DFT results

Compound; System; Method; Mean length of the bonds involved in the stretch [Å]; Cartesian spring constant between the bonded atoms along the internuclear axis [eV/Å²]
(101)-oriented alpha-cristobalite SiO2 with 4.9 Q3 Si-OH surface sites per nm²; band of the antisymmetric Si-O stretch of O bonded to two Si (one mode per cell) at the reacting site before the step O-SiMe3* + SiH2(NEt2)2 → O-SiH2(NEt2)* + SiMe3(NEt2) (earlier: SiMe3(NMe2) binds at O-H and loses NMe2 as HNMe2), in-plane cell area of 1.6 nm²; r2SCAN+rVV10; 1.626; 25.6